Simulation summary

| formula | system | theory | remark | result |
|---|---|---|---|---|
| amorphous Ga-Zn oxide (Ga:Zn = 5:1) | Ga atom (neighbours O at 1.84, 1.84 and 1.86 Å; nearest metal Ga at 2.70 Å; 1.93 Å from the defect) with the most spin in its sphere at an O vacancy holding one H (charge 0; as H on metal; the missing O was bonded to 3 Ga and 1 Zn; nearest metals Ga at 1.6 Å, Ga at 1.9 Å, Ga at 2.0 Å, Zn at 2.6 Å and Ga at 3.5 Å) | HSE06 on r²SCAN geometries | not checked against measurements; a learned potential made the glass; this method's Ga and In couplings were 30 to 70% too small in two measured radicals; the isotropic part lacks core polarization; this form is never the stable one in HSE06 | isotropic ⁶⁹Ga hyperfine coupling 2054 MHz; principal ⁶⁹Ga hyperfine value (smallest in size) 1974 MHz; principal ⁶⁹Ga hyperfine value (middle in size) 1978 MHz; principal ⁶⁹Ga hyperfine value (largest in size) 2208 MHz |
| low-density a-InGaZnO$_4$ model with ρ = 5.24 g·cm⁻³ | Ga atom (neighbours O at 1.82, 1.83 and 1.92 Å; nearest metal Zn at 2.85 Å; 1.75 Å from the defect) with the most spin in its sphere at an O vacancy holding one H (charge 0; as H on metal; the missing O was bonded to 1 In, 1 Ga and 1 Zn; nearest metals In at 1.5 Å, Ga at 1.8 Å, Zn at 2.2 Å, Zn at 3.4 Å and Zn at 3.5 Å) | LAK on r²SCAN geometries | not checked against measurements; a learned potential made the glass; the isotropic part lacks core polarization; this form is never the stable one in HSE06 | isotropic ⁶⁹Ga hyperfine coupling 1458 MHz; principal ⁶⁹Ga hyperfine value (smallest in size) 1399 MHz; principal ⁶⁹Ga hyperfine value (middle in size) 1403 MHz; principal ⁶⁹Ga hyperfine value (largest in size) 1574 MHz |
| amorphous phase of In-Ga-Zn-O with 2:3:1 cation stoichiometry | metal with the most spin at an O vacancy (charge +1) | HSE06 on r²SCAN geometries | not checked against measurements; a learned potential made the glass; this method's Ga and In couplings were 30 to 70% too small in two measured radicals; the isotropic part lacks core polarization; such forms are almost never the stable ones; some sites may ionize in a larger cell | isotropic ⁶⁹Ga hyperfine coupling (highest of 18 sites where that is Ga) 2811 MHz; scatter (1σ) of the isotropic ⁶⁹Ga hyperfine coupling (over 18 sites where that is Ga) 652 MHz |
| amorphous ternary oxide containing gallium and zinc in a mole ratio of 2 to 1 | Ga atom (neighbours O at 1.88, 1.93 and 1.97 Å; H at 1.84 Å; nearest metal Ga at 2.93 Å; 1.84 Å from the defect) with the most spin in its sphere at an O vacancy with one H 3.0 Å away (charge 0; as H on metal; the missing O was bonded to 2 Ga and 2 Zn; the metals nearest to the vacant site are Ga at 1.9 Å, Zn at 2.1 Å, Ga at 2.1 Å, Zn at 3.2 Å and Ga at 3.2 Å) | LAK on r²SCAN geometries | not checked against measurements; a learned potential made the glass; the isotropic part lacks core polarization; this form is never the stable one in HSE06 | isotropic ⁶⁹Ga hyperfine coupling 2391 MHz; principal ⁶⁹Ga hyperfine value (smallest in size) 2318 MHz; principal ⁶⁹Ga hyperfine value (middle in size) 2323 MHz; principal ⁶⁹Ga hyperfine value (largest in size) 2531 MHz |